## Bi₂CrCsSb (space group Pm, no. 6)
r2SCAN meta-GGA results
net magnetic moment: 0.00 μB/atom

## CaO₂ (space group I4/mmm, no. 139)
r2SCAN meta-GGA results
net magnetic moment: 0.00 μB/atom

## Zn₂CuRh (space group P4/mmm, no. 123)
r2SCAN meta-GGA results
net magnetic moment: 0.00 μB/atom

## TlB₂F₇ (space group P3₁, no. 144)
r2SCAN meta-GGA results
net magnetic moment: 0.00 μB/atom